Calculated properties

crystal	system	theory	remark	minimum energy thermochemically required for the reaction at 0 K [eV]
gas-phase dissociative electron attachment e⁻ + HfCpH2 → HfCpH⁻ + H	-	CCSD(T)//ωB97X-D3(BJ)	not checked against measurements	2.61
the gas-phase ion-pair formation e⁻ + C2F3I → CFI⁺ + CF2⁻ + e⁻	parent molecule: trifluoroiodoethylene	ωB97M-V//ωB97X-D3(BJ)	not checked against measurements	12.87